First-principles data

When a single Ni adatom on Si(111), with one CH3 on each top Si atom (not reacted with the substrate) is calculated with PBEsol (remark: the same calculation in r2SCAN+rVV10 missed its lab check; an atom lies within the surface), the single-atom adsorption strength relative to the gas-phase atom (higher = more strongly bound) is 4.96 eV.